Calculated properties

InGaZnO4 in a low-density amorphous state at 5.24 g/cm³, O atom (neighbours Zn at 1.98 Å (which has 4 O), In at 2.15 Å (4 O), In at 2.20 Å (5 O), In at 2.42 Å (6 O)), defect-free, quenched sample 5, rearranged to a lower form, 1 eV broadening, energy scale calibrated to ZnO's measured peak; r2SCAN with half a core hole (remark: not checked against measurements; a learned potential made the glass); peak cross-section of the O K-edge absorption (1st of 3 peaks) 0.97 Mb; peak cross-section of the O K-edge absorption (2nd of 3 peaks) 1.26 Mb; peak cross-section of the O K-edge absorption (3rd of 3 peaks) 0.50 Mb